Computed values

When the reaction Sr-O + H2 → Sr-H + H-O of one molecule with one Sr-O bond in SrTiO3 glass (at one 2.55 Å bond picked for a low transition state, with the attacked Sr bonded to 8 O, and the leaving O to 2 Ti and 2 Sr at angles of 99°, 118° and 155° to the bond) is calculated with r2SCAN+rVV10 (remark: a learned potential made the glass; other bonds change too; reducing the cations instead may be far more favourable; the attacked bond doesn't fully break), the zero-point energy correction to the transition-state energy relative to the free gas and the empty glass is 0.11 eV and the ZPE correction to ΔE_rxn (relative to the separated gas molecule and glass) is 0.23 eV.